DFT results

DD-RSH-CAM gives Pb_Mo in 2H-MoSe2 (space group No. 194) (remark: this charge state isn't settled) a d_min(Pb–Se), q = +1 of 2.72 Å, a distance of the Pb atom from the lattice site, charge +1 of 0.07 Å, a d_min(Pb–Se), q = 0 of 2.71 Å, a distance of the Pb atom from the lattice site, charge 0 of 0.07 Å, a d_min(Pb–Se), q = -1 of 2.69 Å and a distance of the Pb atom from the lattice site, charge -1 of 0.14 Å.

HSE06 predicts that Pb_Sb in antimonselite (Sb2Se3) (Wyckoff position 4c, coordinated by 6 Se at an average distance of 2.95 Å) has a d_min(Pb–Se), q = +1 of 2.93 Å, a distance of the Pb atom from the lattice site, charge +1 of 0.59 Å, a d_min(Pb–Se), q = -1 of 2.91 Å and a distance of the Pb atom from the lattice site, charge -1 of 0.26 Å.